First-principles data

1. α-cristobalite SiO2(101) with a single-silanol surface concentration of 4.9 × 10¹⁴ cm⁻², reaction O-W(NtBu)2(NMe2)* + H2O + H2O → O-W(NtBu)2(OH)* + HNMe2 + H2O (co-reactant's ligand exchange; following O-H* + W(NtBu)2(NMe2)2 → O-W(NtBu)2(NMe2)* + HNMe2; the grafted W is bonded to one O of the surface), in-plane supercell area of 1.63 nm²: r2SCAN+rVV10 (remark: this method missed its lab check on barriers) E(TS) − E(adsorbed reactants) 0.22 eV, ETS relative to the separated reactants -0.41 eV, reverse energy barrier from the product state before desorption 1.05 eV, largest energy rise from any state to any later state along the reaction coordinate, including product desorption 1.56 eV
2. β-Si3N4(0001) with NH2 at 6.0 × 10¹⁴ cm⁻² and NH at 6.0 × 10¹⁴ cm⁻², reaction N-H* + SiMe2(OMe)2 → N-SiMe2(OMe)* + MeOH (first ligand exchange), in-plane supercell area of 1.50 nm²: r2SCAN+rVV10 (remark: this method missed its lab check on barriers; a higher saddle may lie on the way) E(TS) − E(adsorbed reactants) 1.18 eV, ETS relative to the separated reactants 0.59 eV, reverse energy barrier from the product state before desorption 0.94 eV, largest energy rise from any state to any later state along the reaction coordinate, including product desorption 1.18 eV